Simulation summary

compound	case	method	remark	result
interstitial Ga near the interface of amorphous HfO2 on amorphous InGaZn4O7	0.1 Å into the amorphous HfO2 from interface 2, bonded to 5 O at charge +3, bonded to 5 O at charge +1	DFT-r2SCAN	one site in one model; one charge is only metastable; the same calculation in HSE06 missed its lab check	(+3/+2) charge transition level above the a-InGaZn₄O₇ VBM 3.14 eV; (+3/+1) charge transition level above the a-InGaZn₄O₇ VBM 2.22 eV
regular O atom (as a self-trapping site) near the interface of amorphous Al2O3 on amorphous InGaZn4O7	3.0 Å from interface 1 in a-Al₂O₃, coordinated by 2 Al	HISS	one site in one model; the glass itself may hold the carrier; the same calculation in HSE06 missed its lab check	(+1/0) charge transition level above the a-InGaZn₄O₇ VBM 0.46 eV